amorphous SiO2 with 4.1 OH/nm², band of the bend of OH bonded to Si (mixed with the motion of the slab's own bonds; the 3rd highest in wavenumber of 3 such; one mode per cell) at the reacting site before the step O-H* + O-MoOCl3* → (O)2MoOCl2* + HCl (earlier: MoOCl4 binds at O-H and loses Cl as HCl), slab model with a cell area of 1.5 nm² by r2SCAN+rVV10 (remark: not checked against measurements; one small patch, and a learned potential made the glass) → infrared intensity I⊥ (per cell, field perpendicular to the surface plane) 0.5 km/mol
bare buckled-dimer Si(100)-p(2×2) surface, band of the Hf-N stretch of N bonded to two C and Hf (mixed with the rock of CH3 bonded to C; 2 modes per cell) at the reacting site after the step Hf(NEtMe)4 → Hf(NEtMe)3* + NEtMe*, slab model with a cell area of 1.2 nm² by rev-vdW-DF2 (remark: not checked against measurements; the product may have lower forms) → infrared intensity I⊥ (per cell, field perpendicular to the surface plane) 5.0 km/mol
β-Si3N4(0001) (OH: 6.0 nm⁻², NH: 6.0 nm⁻²), band of the O-H stretch of hydrogen-bonded OH bonded to Si (3 modes per cell) at the reacting site before the step O-H* + HfCl4 → O-HfCl3* + HCl, slab model with a cell area of 1.5 nm² by HSE06-D3(BJ) (remark: not checked against measurements) → infrared intensity I⊥ (per cell, field perpendicular to the surface plane) 12 km/mol
HfO2(-111) (monoclinic, hydroxylated, terminal OH 2.3/nm², bridging OH 2.3/nm²), band of the Mo-O stretch of OH bonded to Hf and Mo (one mode per cell) at the reacting site after the step O-MoF5* + H2O → O-MoF4(OH)* + HF (earlier: MoF6 binds at O-H and loses F as HF), slab model with a cell area of 1.3 nm² by PBEsol (remark: not checked against measurements; other bonds also changed, which the equation doesn't show; the product may have lower forms) → infrared intensity I⊥ (per cell, field perpendicular to the surface plane) 1.3 km/mol
Mo(110), with half a layer of O in threefold hollows (2×1), band of the C-H stretch of CH3 bonded to N (the higher in wavenumber of 2 such; one mode per cell) at the reacting site after the step SiMe3(NMe2) → SiMe3* + NMe2*, 1.1 nm² cell by rev-vdW-DF2 (remark: not checked against measurements; the product may have lower forms) → infrared intensity I⊥ (per cell, field perpendicular to the surface plane) 16 km/mol
uncovered (0001) face of ruthenium, band of the C-O stretch of CO bonded to W (the lower in wavenumber of 2 such; 2 modes per cell) at the reacting site before the step W(CO)5* → W(CO)4* + CO* (earlier: W(CO)6 dissociates at its bond to CO), slab model with a cell area of 1.0 nm² by PBEsol (remark: not checked against measurements) → infrared intensity I⊥ (per cell, field perpendicular to the surface plane) 9.2 km/mol